Simulation summary

NiAu in R-3m, neutral gold-on-nickel antisite (Au_Ni), simulation box of 32 atoms | PBE | largest spin moment on one atom: 0.423 μB